DFT-r2SCAN gives an O atom (bonded to 4 Zn; 2.76 Å from the defect) at interstitial H (charge -1; as H on metal; nearest metals Zn at 1.6 Å, Zn at 1.7 Å, Zn at 2.4 Å, Zn at 2.5 Å and In at 3.1 Å) in amorphous InZnO_x (In/Zn = 1/5) (remark: not checked against measurements; a learned potential made the glass; usually not the lowest form at this charge; without the cell's charged background, about 0.2 eV higher per unit of positive charge; with the core hole its sign may differ) an initial-state O 1s binding energy relative to the average for oxygen in the defect-free film of 0.06 eV and an O 1s BE shift (initial state only, same atom, defective minus pristine) of -0.10 eV.
DFT-r2SCAN predicts that an O atom (bonded to 2 In and 1 Zn; 3.56 Å from the defect) at an O vacancy (charge +2; the missing O was bonded to 2 In and 1 Ga; nearest metals Ga at 2.1 Å, In at 2.3 Å, In at 3.2 Å, In at 3.2 Å and Zn at 4.0 Å) in low-density amorphous InGaZnO4 (4.75 g/cm³) (remark: not checked against measurements; a learned potential made the glass; includes a lasting rearrangement of the glass; without the cell's charged background, about 0.2 eV higher per unit of positive charge; with the core hole its sign may differ) has an initial-state O 1s binding energy relative to the average for oxygen in the defect-free film of -0.22 eV and an O 1s BE shift (initial state only, same atom, defective minus pristine) of 0.04 eV.
DFT-r2SCAN gives an O atom (bonded to 4 In; to 3 In without the defect; 3.58 Å from the defect) at interstitial H (charge +1; as a hydroxyl; nearest metals Zn at 2.5 Å, In at 2.7 Å, Zn at 2.7 Å, In at 2.8 Å and Ga at 3.1 Å) in amorphous In-Ga-Zn-O (In:Ga:Zn = 2:3:1) (remark: not checked against measurements; a learned potential made the glass; includes a lasting rearrangement of the glass; without the cell's charged background, about 0.2 eV higher per unit of positive charge; with the core hole its sign may differ) an initial-state O 1s binding energy relative to the average for oxygen in the defect-free film of -0.20 eV and an O 1s BE shift (initial state only, same atom, defective minus pristine) of 0.24 eV.
DFT-r2SCAN gives an O atom (bonded to 2 In and 2 Zn; to 2 In and 3 Zn without the defect; 3.40 Å from the defect) at interstitial H (charge +1; as a hydroxyl; nearest metals Zn at 2.3 Å, Zn at 2.5 Å, Zn at 2.5 Å, In at 2.6 Å and Zn at 2.7 Å) in amorphous InZnO_x (In/Zn = 1/2) (remark: not checked against measurements; a learned potential made the glass; without the cell's charged background, about 0.2 eV higher per unit of positive charge; with the core hole its sign may differ) an initial-state O 1s binding energy relative to the average for oxygen in the defect-free film of -0.25 eV and an O 1s BE shift (initial state only, same atom, defective minus pristine) of 0.07 eV.